Simulation summary

1. saturated GaN(10-10) with one Ga–NH₂ bond per topmost Ga and one N–H bond per topmost N, band of the antisymmetric Ga-N stretch of NH bonded to three Ga (mixed with the Ga-N stretch of NH2 bonded to Ga; 11 modes per cell), 1.0 nm² cell: r2SCAN+rVV10 (remark: less sure, as it couples to atoms that were held) harmonic wave number of the lowest-energy mode in the band 565 1/cm, ν̃_harm of the band's highest-wavenumber component 622 1/cm
2. bare Ru(0001), band of the bend of CH bonded to two C, Pt and Ru (the 7th highest in wavenumber of 8 such; 2 modes per cell) at the reacting site after the step Pt(MeCp)Me3 → C9H15Pt* + H* (Pt(MeCp)Me3 dissociates at a C-H bond of the ring's methyl), 1.0 nm² cell: r2SCAN+rVV10 (remark: such values missed their lab check in r2SCAN+rVV10; the product may have lower forms) harmonic wave number of the lowest-energy mode in the band 749 1/cm, ν̃_harm of the band's highest-wavenumber component 756 1/cm
3. hydroxylated α-cristobalite SiO₂(101) (single silanols, 4.9 OH/nm²), band of the O-H stretch of weakly hydrogen-bonded OH bonded to Si (3 modes per cell) at the reacting site after the step O-SiMe3* + WF6 → O-WF5* + SiMe3F (earlier: SiMe3(NMe2) binds at O-H and loses NMe2 as HNMe2), 1.6 nm² cell: r2SCAN+rVV10 (remark: such values missed their lab check in r2SCAN+rVV10; the product may have lower forms) harmonic wave number of the lowest-energy mode in the band 3748 1/cm, ν̃_harm of the band's highest-wavenumber component 3757 1/cm
4. pristine Rh(111), band of the skeletal bend at C bonded to Ni and O (mixed with the skeletal bend at Ni bonded to three C and three Rh; 2 modes per cell) at the reacting site after the step Ni(CO)4 → Ni(CO)3* + CO*, 1.0 nm² cell: r2SCAN+rVV10 (remark: such values missed their lab check in r2SCAN+rVV10; the product may have lower forms) harmonic wave number of the lowest-energy mode in the band 398 1/cm, ν̃_harm of the band's highest-wavenumber component 414 1/cm
5. pristine Cu(111), band of the antisymmetric C-H stretch of CH3 bonded to N (2 modes per cell) at the reacting site after the step SiMe3(NMe2) → SiMe3* + NMe2*, 0.9 nm² cell: r2SCAN+rVV10 (remark: such values missed their lab check in r2SCAN+rVV10; the product may have lower forms) harmonic wave number of the lowest-energy mode in the band 2993 1/cm, ν̃_harm of the band's highest-wavenumber component 3005 1/cm
6. Si(100)-(2×1), with one NH2 and one H on each dimer, and every NH2 on the same side of the row, band of the wag of NH2 bonded to Si (2 modes per cell) at the reacting site after the step N-H* + HfCl4 → N-HfCl3* + HCl, 1.2 nm² cell: r2SCAN+rVV10 (remark: the product may have lower forms) harmonic wave number of the lowest-energy mode in the band 483 1/cm, ν̃_harm of the band's highest-wavenumber component 516 1/cm, vibrational wavenumber (harmonic, probing field normal to the surface) 514 1/cm, harmonic vibrational frequency (E ∥ surface) 483 1/cm
7. pristine Ir(111), band of the wag of CH2 bonded to two C (2 modes per cell) at the reacting site after the step Ru(EtCp)2 → C14H17Ru* + H* (Ru(EtCp)2 dissociates at a C-H bond of an ethyl's CH3), 1.0 nm² cell: r2SCAN+rVV10 (remark: such values missed their lab check in r2SCAN+rVV10; the product may have lower forms) harmonic wave number of the lowest-energy mode in the band 1306 1/cm, ν̃_harm of the band's highest-wavenumber component 1328 1/cm
8. amorphous InGaZnO4 with 6.9 OH per nm², band of the Ga-O stretch of OH bonded to Ga (mixed with the bend of OH bonded to two Zn; the lower in wavenumber of 2 such; 2 modes per cell) at the reacting site before the step O-H* + MoO2Cl2 → O-MoO2Cl* + HCl, 1.2 nm² cell: r2SCAN+rVV10 (remark: such values missed their lab check in r2SCAN+rVV10; one small patch, and a learned potential made the glass) harmonic wave number of the lowest-energy mode in the band 616 1/cm, ν̃_harm of the band's highest-wavenumber component 635 1/cm, vibrational wavenumber (harmonic, probing field normal to the surface) 623 1/cm, harmonic vibrational frequency (E ∥ surface) 616 1/cm
9. pristine Mo(110), band of the symmetric Mo-F stretch of F bonded to three Mo (2 modes per cell) at the reacting site before the step WF4* → WF3* + F* (earlier: WF6 dissociates at its bond to F, then the fragment gives F to the face), 1.1 nm² cell: r2SCAN+rVV10 (remark: such values missed their lab check in r2SCAN+rVV10) harmonic wave number of the lowest-energy mode in the band 409 1/cm, ν̃_harm of the band's highest-wavenumber component 419 1/cm
10. clean (010) surface of the β polymorph of Ga₂O₃, band of the antisymmetric deformation of CH3 bonded to Si (mixed with the umbrella of CH3 bonded to N; 6 modes per cell) at the reacting site after the step SiMe3(NMe2) → SiMe3* + NMe2*, 1.4 nm² cell: r2SCAN+rVV10 (remark: such values missed their lab check in r2SCAN+rVV10; the product may have lower forms) harmonic wave number of the lowest-energy mode in the band 1423 1/cm, ν̃_harm of the band's highest-wavenumber component 1471 1/cm
11. NH₂/NH-terminated β-Si₃N₄(10-10) (4.5 NH₂ nm⁻², 4.5 NH nm⁻²), band of the rock of NH2 bonded to Si (the lower in wavenumber of 2 such; 2 modes per cell) at the reacting site after the step N-H* + HfCl4 → N-HfCl3* + HCl, 1.3 nm² cell: r2SCAN+rVV10 (remark: such values missed their lab check in r2SCAN+rVV10; the product may have lower forms; less sure, as it couples to atoms that were held) harmonic wave number of the lowest-energy mode in the band 842 1/cm, ν̃_harm of the band's highest-wavenumber component 874 1/cm